r²SCAN run on NbNiIr2 (space group #123) finished: mean interband ε2 from 800 to 2500 nm = 34
r²SCAN run on La2Ir3PdAl4 (space group #115) finished: mean interband ε2 from 800 to 2500 nm = 37